At the DD-RSH-CAM with spin-orbit coupling level, rhombohedral K4BeBi2 (space group R-3m, No. 166) shows a calculated excess of the smallest direct bandgap over the fundamental bandgap at the DD-RSH-CAM level of 0.00 eV.
At the Boltzmann equation in r2SCAN level, Na2Mg(CO3)2 (space group R-3) shows a Tr(κ_L)/3 (r2SCAN, T = 300 K) of 3.25 W/(m K), a ratio of maximum to minimum directional lattice thermal conductivity at room temperature from the Boltzmann transport equation with the r2SCAN functional of 1.31, a worst-direction phonon thermal conductivity k_ph at room temperature (Boltzmann transport, r2SCAN) of 2.68 W/(m K) and a mean relative phonon linewidth at room temperature (BTE, r2SCAN) of 3.6 %.
At the r²SCAN level, antiperovskite Ti3AlN shows a magnetic moment per atom of 0.0 μB/atom.
At the r²SCAN level, tetragonal SrPtIn3 (space group I4mm, No. 107) shows a K_0 of 62 GPa.